First-principles data

crystal & case & functional & remark & Mo 3d5/2 XPS peak position on a Fermi-referenced binding-energy scale calibrated with one measured line [eV] & XPS chemical shift of Mo 3d5/2 from the substrate component [eV] \\
\hline
O(2×1)/Mo(110) with threefold-hollow adsorption at θ_O = 0.5 & surface Mo atom (bonded to H, O and 10 Mo; 1.2 Å below the adsorbate-free surface's top heavy atom) beside reacted B2H6 (split into B2H5 (on Mo and O) and H (on Mo)), surface coverage 0.89 nm⁻² & PBEsol ΔSCF on r2SCAN+rVV10 geometries & its lab check passed, but had no case like this; other products may be lower & 227.79 & -0.10 \\